Within LAK on r2SCAN geometries, a Ga atom (bonded to 4 O at 1.79 to 1.91 Å) in amorphous In-Ga oxide (In:Ga = 1:2) (defect-free, quenched sample 4) (remark: such values missed their lab check; a learned potential made the glass) is found to have a C_Q(⁷¹Ga) of 15.4 MHz.
Within rev-vdW-DF2, SiH3 adsorbed on I-precovered Mo(110) with 6.2 I atoms per nm² (1.12 nm² cell) (remark: this method missed its lab check on clean surfaces; an adsorbed state may be short-lived) is found to have an E_f (vs. SiH4(g), H2(g)) of -0.82 eV and a shift in adsorption energy vs. the clean surface (positive if weaker) of 1.29 eV.
Within r2SCAN with semicore states, an O atom (bonded to 3 In and 1 Ga at 1.91 to 2.49 Å) in amorphous indium gallium oxide with an atomic In:Ga ratio of 3:1 (defect-free, quenched sample 6) (remark: such values missed their lab check; a learned potential made the glass) is found to have a C_Q(¹⁷O) of -1.08 MHz.
A defect pair of nitrogen-site fluorine and gallium-site cadmium in gallium mononitride (charge +1, atom: Cd with 3 N at 2.13 to 2.14 Å and 1 F at 2.39 Å, part of the defect) was studied in DFT-r2SCAN, where its ground-state Bader charge of Cd equals 1.00 e.
Within DFT-HSE06, Mg on Ga's site next to a vacancy of P in zinc-blende GaP (space group F-43m) (in its lowest form at each charge) (remark: not checked against measurements) is found to have a lowest eigenvalue of the elastic dipole tensor in charge state -1, with the Fermi level at the VBM (positive for lattice expansion) of -10.7 eV, an intermediate principal component of the defect elastic dipole in charge state -1, Fermi energy at the valence-band maximum, positive for a defect that expands the host of -8.8 eV and a highest principal component of the elastic dipole tensor, P_max (charge state -1, Fermi level at the valence band maximum, positive for expansion of the host) of -0.2 eV.
a free-standing (010) film of 6 cation layers cut from polar orthorhombic (Pca21) HfO2 (polar axis c, 2×1 cell, bare, doped with 1 La for Hf and 1 interstitial H per 53 Å² cell, dopants in the middle layers) was studied in one-shot HSE06 on r2SCAN+rVV10 orbitals and geometries (remark: not checked against measurements), where its doping reaction energy (reactants: H2O and hexagonal La2O3, by-product: monoclinic HfO2) equals -0.109 eV per La.
the reaction Si2H6* → SiH3SiH2* + H* on Si-terminated C54-TiSi2(111) precovered with 5.9 I per nm² (1.36 nm² cell) was studied in r2SCAN+rVV10//rev-vdW-DF2 (remark: the same calculation in rev-vdW-DF2 missed its lab check on clean surfaces' barriers; the layer has a lower arrangement that the search missed; the surface itself rearranges; the layer rearranges into a higher form than its reference, and a lower one may exist; any barrier to entering the layer is left out), where its apparent activation energy relative to the gas-phase reactant equals 0.31 eV.
Within DD-PBE0 on HSE06 geometries, Y on Zr's site in ZrSiO4 (space group I41/amd) (charge 0, spin 1/2, about C1 symmetry, nucleus: Zr with 8 O at 2.06 to 2.31 Å, 2.13 Å from the atom with the most spin) (remark: the defect's images may have set the spin's place; the isotropic part lacks core polarization) is found to have an axial hyperfine parameter b of ⁹¹Zr (defined by A∥ = a + 2b) of 0.54 MHz.
monolayer PbSnTe2 in the SnS structure, Sn and Te on top, Pb and Te at the bottom (relaxed from a polar start) was studied in r2SCAN+rVV10 (remark: not checked against measurements), where its VBM relative to the vacuum level above, at 0.83 of the Γ–X line measured from Γ equals -4.516 eV and its CBM energy at 0.83 of the distance from Γ to Y, referenced to the top-surface vacuum level equals -3.384 eV.
Within r2SCAN on HSE06 geometries, a defect pair of zirconium-site lanthanum and oxygen-site fluorine in baddeleyite (zirconium(IV) oxide) (charge +1, spin 1/2, on the O site with 3 Zr at a mean 2.09 Å, about C1 symmetry, nucleus: O with 3 Zr at 2.15 to 2.25 Å and 1 La at 2.40 Å, 4.48 Å from the atom with the most spin) (remark: a lower, rearranged state exists; in a test radical the isotropic part was over 25% off the all-electron value) is found to have an isotropic part of the ¹⁷O hyperfine tensor of -4.33 MHz and an anisotropic ¹⁷O hyperfine coupling constant b (A∥ = a + 2b) of -3.12 MHz.
Within PBEsol at r2SCAN's lattice, vanadium (V, which isn't a vacancy) on Si's site next to interstitial C in 4H-SiC (space group P63mc) (4H polytype, charge +3, Cs symmetry, local vibrational mode: the 3rd highest of 4, mostly of atoms other than the defect's C, in a phonon gap) (remark: its lab check passed, but had no case like this) is found to have a harmonic vibrational wavenumber of 670 cm⁻¹.
Within transition-state theory on HSE06-D3(BJ)//r2SCAN+rVV10, the reaction CH3* + H* → CH4(g) (recombinative desorption) at two top atoms that face each other across a trough (Ge-CH3 and Ge-H) on otherwise hydrogen-terminated Ge(110) surface (1.36 nm² cell) (remark: r2SCAN+rVV10 missed its lab check on barriers; a state with two lone dangling bonds may have a lower, spin-polarized form) is found to have a log10 of the rate constant in s⁻¹ from the start of the path at 300 °C of -6.6, a log10 of the rate constant in s⁻¹ from the start of the path at 400 °C of -3.6 and a log10 of the rate constant in s⁻¹ from the start of the path at 500 °C of -1.4.